Compound & Case & Functional & Remark & NQCC C_Q for Ga-71 [MHz] \\
\hline
a-InGaZnO$_4$ at a low density of 5.53 g/cm³ & Ga atom (bonded to 3 O and 1 H; to 4 O without the defect; 1.70 Å from the defect) at an O vacancy holding one H (charge -1; as H on metal; the missing O was bonded to 1 Ga and 2 Zn; nearest metals Zn at 1.8 Å, Zn at 2.5 Å, Ga at 2.7 Å, Zn at 3.4 Å and Ga at 3.8 Å) & HSE06 on r²SCAN geometries & such values missed their lab check; a learned potential made the glass; metals trap two of the electrons, and in HSE06 such forms are almost never as stable as charge +1 & 20.7 \\